- ScNiGe (space group Pnma, No. 62): DFT (r2SCAN) interband ε_2 at 0.5 eV 46, interband ε_2 at 0.75 eV 20, interband ε_2 at 1 eV 20, interband ε_2 at 1.25 eV 19, interband ε_2 at 1.5 eV 15, interband ε_2 at 2 eV 17
- Tl2Cd(CO3)2 (space group R-3m): r2SCAN+rVV10 valence-band hole effective mass within the ab plane 1.9 m_e, hole effective mass along c 44 m_e
- Mg6Au5In (space group Immm, No. 71): DFT (r2SCAN) Fermi-level DOS projected onto Au 5d orbitals (per eV per Au atom) 0.051, Fermi-level DOS projected onto In 5s orbitals (per eV per In atom) 0.083, Fermi-level DOS projected onto In 5p orbitals (per eV per In atom) 0.60
- SmIrGe2 (space group Immm, No. 71): DFT (r2SCAN) mean Bader effective charge Q_B of Sm 1.61 e, mean Bader effective charge Q_B of Ir -1.32 e, mean Bader effective charge Q_B of Ge -0.15 e
- MnPtSe4 (space group P2/m): r2SCAN+rVV10 nearest-neighbour Mn–Se distance 2.49 Å, nearest-neighbour Pt–Se distance 2.51 Å
- SrZr3N4 (space group P63/mmc, No. 194): DFT (r2SCAN) ρ × λ (worst axis) 27.1 ×10⁻¹⁶ Ω m²
- HfZrIr2As2 (space group Pm, No. 6): DFT (r2SCAN) valence-band separation E_v1 − E_v2 0.00 eV
- PrRuSi (space group P4/nmm, No. 129): DFT (r2SCAN) elastic tensor component C11 202 GPa, elastic tensor component C12 70.7 GPa, elastic tensor component C13 43.2 GPa, elastic tensor component C33 78.5 GPa, elastic tensor component C44 31.3 GPa, elastic tensor component C66 102 GPa
- Ca2Rh4SbAs3 (space group P-4m2, No. 115): DFT (r2SCAN) bare intraband plasma frequency ħω_p 3.54 eV, minimum principal-axis bare plasma energy ħω_p,min 2.10 eV, lowest plasmon excitation energy 17.75 eV, plasmonic quality factor −ε_1/ε_2 at 633 nm 0.44, solar energy absorption of an opaque layer 43 %, T_vis of a 10 nm film 40 %
- lithium cobalt arsenate (space group Pnma, No. 62): r2SCAN+U Néel temperature 28 K, mean-field transition temperature T_MF 43 K, asymptotic Curie temperature -56 K, spin-wave bandwidth 9.0 meV, max. magnon speed 3.0 km s⁻¹, smallest spin wave velocity 2.2 km s⁻¹
- C17H14ClNO5 (space group P-1, No. 2): r2SCAN+rVV10 ΔE_hull 272 meV atom⁻¹, cohesive energy E_c 5.11 eV atom⁻¹, D_calc 1.50 g/cc
- Rb2Ag2ZrSe4 (space group C222, No. 21): r2SCAN+rVV10 electron effective mass m* 0.42 m_e